Sc2InS (scandium indium sulfide) [#166] by HSE06 -> cell volume per atom 20.8 Å^3/atom